Simulation summary

Within DFT (r2SCAN), a neutral In-on-P antisite in In3GaPAs3 (R3m) (32-atom cell) (remark: doubtful: the moment doesn't fit the electron count, so bands are partly filled on this k-mesh) is found to have a net spin moment of the cell of 1.556 μB and a largest spin moment on one atom of 0.237 μB.
Within PBE+D3, MgCd2Zn3O6 (Cm) is found to have a calculated widest gap near the Fermi level of 0.596 eV and a calculated gap between filled and empty levels of 0.596 eV.
Within DFT-PBEsol, Cd2AsCl (R3m) (under +2.4% of biaxial strain in the (0001) plane (on the ordered crystal's own axes)) is found to have a lattice constant a of 4.509 Å and a lattice constant c of 19.98 Å.
Within PET-OMat-S (machine-learned potential), ordered NiGe0.5Si0.5 (Pmc2_1, orthorhombic) (remark: without LO-TO splitting) is found to have a highest zone-center phonon of 363 cm-1.
Within DFT (LDA), the (010) surface of NbW intermetallic (Cmmm, orthorhombic) (6.7 Å film) is found to have a work function of 4.9 eV.
Within PBE+D3(BJ), ZrHfS2Se2 (Cm, monoclinic) is found to have a volume of 23 Å³/atom.
The (001) surface of Ni3Sn4 (C2/m) (5.1 Å film) was studied in PW91, where its work function equals 4.4 eV.
Within DFT (r2SCAN), a neutral vacancy on the O sublattice (v_O) (3-fold site) in magnesium metavanadate (C2/m, monoclinic) (27-atom cell, from the pure elements) (remark: doubtful: it includes the strain energy of another functional's geometry) is found to have a formation energy of 4.3 eV.
2-manganese tetraphosphide was studied in DFT-PBE, where its formation energy equals -0.4 eV/atom.
Within DFT-PBEsol, vacancy-ordered double perovskite Cs2PbCl6 (Fm-3m) (remark: doubtful: it includes the strain energy of another functional's geometry) is found to have a formation energy of -1.4 eV/atom.
A neutral vacancy on the Si sublattice (V_Si) (site 6 of 7) in ordered Sn0.0625Si0.4375Ge0.5 (P1, triclinic) (32-atom cell, from the pure elements) was studied in DFT (LDA) (remark: doubtful: it includes the strain energy of another functional's geometry), where its formation energy equals 2.7 eV.
Within PBE+D3(BJ), a C-for-N substitution (C_N) (site 2 of 2) in β-trisilicon tetranitride (P6_3/m, hexagonal) (1 in 24) is found to have a net spin moment of the cell of 1 μB and a largest spin moment on one atom of 0.384 μB.
Within LAK, a (11-20) film of AlBAs2 (about 9 Å thick ({110} on the underlying cubic axes), with Sb for the outermost As) is found to have an electron affinity of 4.2 eV.
Within HSE06@PBE, a neutral vacancy on the O sublattice (V_O) (site 1 of 3) in lanthanum yttriate (Cm, monoclinic) (under +4.5% of biaxial strain in the (10-10) plane, 30-atom cell) is found to have a calculated widest gap near the Fermi level of 3.631 eV and a calculated gap between filled and empty levels of 1.933 eV.
The (110) surface of zincblende carborundum (9.2 Å film, hydrogen-capped) was studied in DFT (LDA), where its ionization potential equals 5.3 eV.
The (110) surface of chalcopyrite GaP0.5As0.5 (13.7 Å film) was studied in HSE06@PBE, where its ionization potential equals 5.5 eV.
Within WC, a N-for-O substitution (N_O) (4-fold site) in post-perovskite RhCaO3 (16.7% N) is found to have a density of states within about 0.4 eV of the Fermi level of 0.333 states/eV per atom, a spin polarisation near the Fermi level of 8.70 %, a net spin moment of the cell of 0.607 μB and a largest spin moment on one atom of 0.158 μB.
Experimentally, CuO (C2/c) has a density of 6.45 g/cm³ (298 K). Within DFT-PBEsol, copper monoxide (P4_2/mmc, tetragonal) is found to have a lattice constant a of 2.898 Å, a lattice constant c of 5.101 Å, a density of 6.166 g/cm³, a mean distance to the nearest neighbour of 1.930 Å and a shortest distance between two atoms of 1.930 Å.
The (11-20) surface of RuPt (P-6m2) (5.5 Å film) was studied in DFT (r2SCAN), where its surface energy equals 2.5 J/m2.
A neutral vacancy on the Nb sublattice (V_Nb) in TiNbCo4 intermetallic (F-43m, cubic) (24-atom cell) was studied in DFT-PBE, where its density of states within about 0.4 eV of the Fermi level equals 1.445 states/eV per atom, its spin polarisation near the Fermi level equals -23.29 % and its largest spin moment on one atom equals 0.813 μB.
Within DFT-PBEsol, Mg3PAs (Cmme, orthorhombic) is found to have a volume of 22 Å³/atom.
The (10-10) surface of ScInGa2O6 (P-3m1) (5.7 Å film) was studied in DFT-PBEsol, where its electron affinity equals 4.6 eV.
Within PBE+D3(BJ), a 2D sheet of niobium tungsten selenide (NbWSe4) (Cm, monoclinic) (1 layer) is found to have a cleavage energy of 0.6 J/m2.
The (001) surface of scandium orthoaluminate (C2/m, monoclinic) (19.2 Å film) was studied in DFT (LDA) (remark: doubtful: it includes the strain energy of another functional's geometry), where its surface energy equals 1.2 J/m2.